First-principles data

## ordered Ga₀.₅Al₀.₅As₀.₅Sb₀.₅ (112̄0) surface in R3m, slab thickness = 8.3 Å
PBE0@PBE results
calculated band-gap energy: 2.0 eV

## 3R-GaSe, atomically thin sheet, 1 monolayer
PBE0@PBE results
E_vac − E_CBM: 3.0 eV
measured: GaSe (phase not stated): electron affinity = 3.35 eV

## cubic GaP (110) surface, slab thickness = 9.6 Å
PBE+SOC results
calculated lowest direct bandgap: 1.667 eV
measured: bulk GaP (F-43m): smallest direct gap = 2.8 eV

## LaSb₂ (110) surface in Cmce, slab thickness = 8.9 Å
GGA-PBEsol results
electronic DOS in a window of about ±0.2 eV centered on the Fermi energy: 0.708 states/eV per atom

## ordered Si₀.₅Ge₀.₅ (100) surface in Pmma, slab thickness 7.9 Å, H-passivated
HSE06@PBE results
E_vac − E_CBM: 3.1 eV

## Mo₂Ga₅ (100) surface in P4/mbm, slab thickness = 9.1 Å
GGA-PBEsol results
remark: doubtful: it includes the strain energy of another functional's geometry
γ_surf: 1.6 J/m²

## Ga₂NAs in P3m1, neutral As self-interstitial, 36-site supercell
GGA-PBE results
electronic DOS in a window of about ±0.4 eV centered on the Fermi energy: 0.185 states/eV per atom

## CoAl₂ in P3̄m1
GGA-PBE results
electronic DOS in a window of about ±0.2 eV centered on the Fermi energy: 0.797 states/eV per atom
spin polarization around the Fermi energy: -47.16 %
largest atomic spin magnetic moment: 1.432 μ_B

## BP in P63/mmc, sheet, 4 layers
rVV10 results
calculated band-gap energy: 0.2 eV
measured: bulk BP (zinc blende, F-43m): band gap = 2.0 eV

## In₄B₂As₃P₃ in P1
GGA-PBEsol results
ΔHf: 0.0 eV atom⁻¹

## Ti₄VN₅ (001) surface in Immm, slab thickness = 7.4 Å
GGA-PBEsol results
electronic DOS in a window of about ±0.2 eV centered on the Fermi energy: 0.715 states/eV per atom

## ordered CaHf₀.₅Zr₀.₅S₃ in R3, neutral Ca self-interstitial, 30-site supercell
HSE06@PBE results
calculated largest energy gap near the Fermi level: 2.225 eV
calculated HOMO-LUMO gap: 0.349 eV